Computed values

Crystal  Space group  Case  Theory  Remark  Result
Nb3Te4  P63/m  Sn_Nb defect, 1 of 12 replaced  DFT-PBEsol  -  density of states within about 0.4 eV of the Fermi energy 0.474 states/eV per atom
Au3Mg4As  R-3m  Zn_Au defect (14-fold site), 1 of 12 replaced  WC  -  density of states within about 0.4 eV of the Fermi energy 0.271 states/eV per atom
Ni12P5  P-1  neutral v_P defect (10-fold site), P-rich limit, 34-atom supercell  BEEF-vdW  doubtful: it includes the strain energy of another functional's geometry  formation energy 1.9 eV
Cr2Se2ClI  Pmm2  sheet, 2 layers  revTPSS  -  net magnetization 1.0 μB per atom
SnNi  P6/mmm  (10-10) facet, t_film = 10.6 Å  DFT-PBEsol  -  electron work function 4.5 eV
Zn5Pd2  P4/mbm  (100) facet, t_film = 8.7 Å  DFT-HSE06  -  density of states within about 0.2 eV of the Fermi energy 0.324 states/eV per atom
InGa6AlN8  F-43m  -  DFT-HSE06  -  computed widest band gap in the vicinity of the Fermi level 2.717 eV; computed HOMO-LUMO gap 2.717 eV
Ga2CuAuO4  P-6m2  -  DFT-r2SCAN  -  hole effective mass (harmonic mean over directions) 0.470 m_e